Computed values

Within DFT-r2SCAN, Cr₂Ti [Fd3̄m, no. 227] (uniaxial [111] strain of +2.4%) is found to have an energy relative to the unstrained cell of 5.153 meV/atom and a uniaxial stress, positive in tension of 5.405 GPa.
C₄H₄I₂HgN₂ [C2/c, no. 15] was studied in DD-PBE0, where its calculated smallest direct gap equals 3.587 eV.
Ge7Si5 [Pm] was studied in DFT-PBEsol, where its formation energy equals 0.01 eV per atom.
CsNaZnS2 [C2/c] (+1.5% uniaxial strain along [100]) was studied in DFT-HSE06, where its calculated smallest direct gap equals 3.537 eV, its hole mass (harmonic mean over directions) equals 0.891 m_e, its energy relative to the unstrained cell equals 0.259 meV/atom and its uniaxial stress, positive in tension equals 0.246 GPa.
Within DFT-r2SCAN, InZr₂N MAX phase ((0001)-plane biaxial strain: +1.6%) is found to have a volume of 17.8 Å³ per atom.
Within PET-MAD-S 1.6+D3(BJ) (machine-learned potential), VAgF₆ [R3̄, no. 148] is found to have a lowest optical phonon at the zone centre (negative if imaginary) of 86.36 cm⁻¹.
InAuGeSe₂S₂ [C2, no. 5] (uniaxial [100] strain of -1.6%) was studied in DFT (LDA), where its mean electron effective mass equals 0.11 electron masses.
Within DFT-PBEsol, NiCoGeSi₃ [R3m, no. 160] is found to have a bulk modulus of 160 GPa.